First-principles data

[r²SCAN] a-SiO₂/a-HfO₂ interface with Ca–Ti oxide interlayer (cation ratio 75:25) (remark: a learned potential made the glass): threshold shift = -0.563 V, added thickness = 2.12 Å, energy per cation from its crystalline oxide = -0.543 eV
[r2SCAN+rVV10 with HSE06 band edges] Fd-3m HfMo2(100) on Cmc21 Bi2SiO5(100) (remark: this method failed a lab check: a barrier's change between two metals on one substrate): electron barrier = 0.656 eV, hole barrier = 3.08 eV
[r2SCAN+rVV10] Sr3Si2As4 in C2/c: bulk modulus = 48 GPa
[r2SCAN+rVV10] Re(0001)/baddeleyite-structured HfO₂(1̄11) interface: spacing = 1.43 Å